Computed values

## hydrogen interstitial defect in a-In-Zn-O, In/Zn = 2/1
HSE06 results
remark: a learned potential made the glass; not checked against measurements; the RPA puts such levels lower in energy
standard deviation among samples of the +1/-1 charge-state transition level, taking the energetically most favourable site for each charge and only hydridic H at charge -1: 0.08 eV

## interstitial H in amorphous In-Ga oxide (In:Ga = 1:1)
DD-PBE0 results
remark: a learned potential made the glass; not checked against measurements
standard deviation among samples of the +1/-1 charge-state transition level, taking the energetically most favourable site for each charge and only hydridic H at charge -1: 0.08 eV